ZnPtTaLi in F$\bar{4}$3m; PBEsol; elastic stiffness constant C$_{44}$ 132.7 GPa; VRH Poisson's ratio 0.303; isotropic aggregate V$_{P}$ 4.640 km s⁻¹; transverse sound velocity v$_{t}$ of the polycrystalline aggregate 2.466 km s⁻¹; θ$_{D}$ from elastic constants 338.8 K
Hg$_{2}$Mg$_{2}$Se$_{3}$Te in R3m; PET-OMAD-S (machine-learned potential); elastic stiffness constant C$_{44}$ 10.48 GPa; VRH Poisson's ratio 0.370; isotropic aggregate V$_{P}$ 3.226 km s⁻¹; transverse sound velocity v$_{t}$ of the polycrystalline aggregate 1.467 km s⁻¹; θ$_{D}$ from elastic constants 160.2 K
CrV in Pm$\bar{3}$m; LDA; elastic stiffness constant C$_{44}$ 36.65 GPa; VRH Poisson's ratio 0.383
AgScMg$_{2}$ in F$\bar{4}$3m; PBEsol; elastic stiffness constant C$_{44}$ 55.35 GPa; Drude plasma energy ħω_p averaged over directions 3.774 eV; direction-averaged resistivity scaling figure of merit (ρ$_{0λ}$) 16.50 10⁻¹⁶ Ω m²; VRH Poisson's ratio 0.285; isotropic aggregate V$_{P}$ 4.913 km s⁻¹; transverse sound velocity v$_{t}$ of the polycrystalline aggregate 2.696 km s⁻¹
Sr$_{3}$BaCl$_{4}$F$_{4}$ in I4mm; SevenNet-0 (machine-learned potential); elastic stiffness constant C$_{44}$ 13.12 GPa; VRH Poisson's ratio 0.370; isotropic aggregate V$_{P}$ 4.173 km s⁻¹; transverse sound velocity v$_{t}$ of the polycrystalline aggregate 1.897 km s⁻¹; θ$_{D}$ from elastic constants 222.3 K
Al$_{2}$ScN$_{3}$ in I$\bar{4}$m2; PET-OMAD-S (machine-learned potential); elastic stiffness constant C$_{44}$ 78.98 GPa; VRH Poisson's ratio 0.321; isotropic aggregate V$_{P}$ 8.976 km s⁻¹; transverse sound velocity v$_{t}$ of the polycrystalline aggregate 4.606 km s⁻¹; θ$_{D}$ from elastic constants 677.6 K
Zn$_{3}$Hg$_{2}$S$_{3}$Te$_{2}$ in R3m; PBEsol; elastic stiffness constant C$_{44}$ 16.87 GPa; VRH Poisson's ratio 0.342; isotropic aggregate V$_{P}$ 3.602 km s⁻¹; transverse sound velocity v$_{t}$ of the polycrystalline aggregate 1.764 km s⁻¹; θ$_{D}$ from elastic constants 202.0 K
InTiGa2 in P4/mmm; PET-MAD-S 1.6 (machine-learned potential); elastic stiffness constant C$_{44}$ 26.23 GPa; VRH Poisson's ratio 0.344; isotropic aggregate V$_{P}$ 4.117 km s⁻¹; transverse sound velocity v$_{t}$ of the polycrystalline aggregate 2.007 km s⁻¹; θ$_{D}$ from elastic constants 259.2 K